Simulation summary

CuLaPb (P6$_3$mc, #186) by LDA => density of states within about 0.2 eV of the Fermi level 0.195 states/eV per atom
CRu$_3$Zr (Pm$\bar{3}$m, #221) by PBEsol => density of states within about 0.2 eV of the Fermi level 0.293 states/eV per atom, Drude plasma energy (mean over directions) 4.285 eV, resistivity times mean free path, ρλ (mean over directions) 15.68 10⁻¹⁶ Ω m²
HfV2C3 (P-3m1) by HISS+SOC => density of states within about 0.2 eV of the Fermi level 0.241 states/eV per atom
AlLa$_2$Si$_2$ (Immm, #71), with the lattice vectors of Y$_2$AlSi$_2$ by AM05 => density of states within about 0.2 eV of the Fermi level 0.809 states/eV per atom
SeSn (P3m1, #156), with the lattice vectors of SnS by mBEEF => density of states within about 0.2 eV of the Fermi level 0.093 states/eV per atom
La2PdAgGe2 (P-6m2) by HISS => density of states within about 0.2 eV of the Fermi level 0.316 states/eV per atom
Al$_2$AsGa$_2$N$_3$ (Pmm2, #25) by mTASK => density of states within about 0.2 eV of the Fermi level 0.060 states/eV per atom
Cu (Fm-3m), +2% uniaxial strain along [001] by AM05 => density of states within about 0.2 eV of the Fermi level 0.296 states/eV per atom, mean Fermi velocity 10.98 10⁵ m/s, Drude plasma energy (mean over directions) 9.120 eV, Drude plasma energy (in the basal plane) 9.114 eV, Drude plasma energy (along c) 9.134 eV, resistivity times mean free path, ρλ (mean over directions) 6.533 10⁻¹⁶ Ω m² [expt.: unstrained Cu (Fm-3m): plasma energy 8.7 eV (Drude fit with constant interband permittivity), plasma energy 9.3 eV (optical constants)]